Computed values

crystal, symmetry, system, functional, remark, result
Σ41 (338)[1-10] symmetric tilt grain boundary in bcc Ta, -, -, r2SCAN, this method missed its lab check; may depend on the cell's size, grain boundary formation energy 1.167 J m⁻²; Vxs/A 0.24 Å
the gas-phase protolysis Ni(CH2CHCH2)Cp + N2H4 → Ni(NH2NH)Cp + CH3CHCH2, -, -, transition-state theory with Eckart tunneling on r2SCAN-D4//ωB97X-D3(BJ), the same calculation in ωB97M-V missed its lab check on rates, log10(k∞/cm³ molecule⁻¹ s⁻¹) at 100 °C -20.9; log10(k∞/cm³ molecule⁻¹ s⁻¹) at 200 °C -19.5; log10(k∞/cm³ molecule⁻¹ s⁻¹) at 300 °C -18.6; log10(k∞/cm³ molecule⁻¹ s⁻¹) at 400 °C -17.9
bare Ru(0001), -, "RuO4 adsorbed on a full inhibitor layer of hexanethiol (bound by HexSH → C6H13S* + ½ H2; 5.7 per nm²), 1.57 nm² cell", r2SCAN+rVV10, "the adsorbed precursor is ionized, so this holds only at about one per cell", "closest O···H contact, O of the molecule to H of an inhibitor 2.40 Å; precursor Ru height above the top non-hydrogen atom of the undisturbed layer 1.8 Å; adsorbate net charge from Bader analysis -0.49 e"
Ga + Tl system (two neutral atoms in free space), -, lowest-energy electronic state found, scalar-relativistic r2SCAN, -, energy of the next electron configuration found above the lowest at 0.35 Å separation 0.18 eV; energy of the next electron configuration found above the lowest at 0.4 Å separation 0.14 eV; energy of the next electron configuration found above the lowest at 1 Å separation 0.91 eV; energy of the next electron configuration found above the lowest at 1.1 Å separation 0.49 eV; energy of the next electron configuration found above the lowest at 1.8 Å separation 0.95 eV; energy of the next electron configuration found above the lowest at 2 Å separation 0.90 eV
subsurface interstitial O under the Al/Co-terminated CoAl(110) surface, -, "1.5 O atoms/nm², most stable site 2.15 to 4.3 Å deep", rev-vdW-DF2, -, largest shift in a host atom's position 0.41 Å; host deformation energy 1.39 eV
substitutional I on the Se site in freestanding 2H-WSe2 monolayer, -, -, HSE06, -, equilibrium charge state at midgap 1 e; maximum stable charge state 1 e; lowest thermodynamically stable charge state 0.00 e
CO(a) → C(a) + O(a) step on an Al3Ta(110) slab with Al termination, -, -, r2SCAN+rVV10//rev-vdW-DF2, the same calculation in rev-vdW-DF2 missed its lab check, Ea from the adsorbed reactant 0.84 eV; transition-state energy relative to the gas-phase reactant -0.10 eV
"Si(100)-(2×1), with one H on each dimer atom", -, "etch step (*Si)2(*SiH)SiH + HCl(g) → (*Si)(*SiH)SiHCl + *SiH (HCl breaking the Si-Si back bond; biaxially strained by -2%), 1.14 nm² cell", r2SCAN+rVV10, "its k-points omit Γ, so the gap may be too wide", "theoretical band gap of the thin slab before the reaction step, including surface states 1.65 eV; theoretical Eg (thin slab with surface states, after the step, any gaseous product desorbed) 1.65 eV"
bare Mo(110), -, "reaction Ru(dmbd)(CO)3 → Ru(dmbd)(CO)2* + CO* (dissociative adsorption; dmbd = 2,3-dimethylbutadiene), 1.12 nm² cell", r2SCAN+rVV10, -, ΔZPE‡ (transition state minus adsorbed state) -0.01 eV; difference in zero-point energy between the transition state and the separated reactants -0.05 eV; zero-point energy correction to the adsorption energy before reaction -0.04 eV; zero-point vibrational energy (ZPVE) correction to the reaction energy of the product relative to the separated reactants -0.05 eV
Cu, Fm-3m, "O–vacancy complex, O in 4-fold Cu coordination", r2SCAN, not checked against measurements, "interstitial O–vacancy binding energy without zero-point correction (positive = attractive) 0.90 eV; binding energy Eb between the vacancy and the O interstitial (zero-point vibrations included, positive if binding is favourable) 0.92 eV"
the reaction NH3* + Cl* → NH2* + HCl* on Si-terminated NbSi2(10-12), -, -, rev-vdW-DF2, -, TS N···H distance (bond cleavage) 1.64 Å; r(H···Cl) of the newly forming bond in the transition structure 1.39 Å; magnitude of the imaginary frequency at the transition state in the rigid-slab approximation 139 cm⁻¹; net atomic Bader charges summed over the adsorbate in the transition state -0.76 e; zero-point energy correction to the forward activation energy -0.17 eV
the reaction BH3* → BH2* + H* on Ir(111), -, -, r2SCAN+rVV10//rev-vdW-DF2, not checked against measurements, reaction energy with each species adsorbed separately -0.03 eV